C-decorated Σ17 [001](530) symmetric tilt GB of bcc-W, interstitial segregant, 3.42 atoms/nm² of boundary | PBEsol + SOC + Landauer transport (remark: the same calculation in r2SCAN missed its lab check on pure metals' clean boundaries; the solute changed the boundary's structure; may not be converged) | RA_doped − RA_clean -0.21 fΩ m² | specific resistance 1.42 fΩ m² | mean electron reflectivity 52.6 % | Landauer conductance per unit area 0.3709 ×10¹⁵ S/m²